DFT results

* gaseous BCl2(hfac)⁺, doublet, cation of: dichloro(hexafluoroacetylacetonato)borane: ωB97X-D3(BJ) distance between the central B atom and a coordinating Cl atom 1.856 Å, distance between the central B atom and a coordinating O atom 1.442 Å, Cl–B–Cl angle 87 °, θ_Cl-B-O 114 °, O–B–O angle 113 °
* the gas-phase protolysis BCl2OCH3 + CH3OH → BCl(OCH3)2 + HCl: ωB97X-D3(BJ) d(B-Cl) for the reacting bond of reactant 1 1.76 Å, Mayer bond order of the reacting B-Cl bond in the first reactant 1.24, atomic charge of B in the first reactant from Hirshfeld population analysis 0.21 e, R_H–O (reacting bond in reactant 2) 0.96 Å, MBO(H–O) for the reacting bond in the second reactant 0.98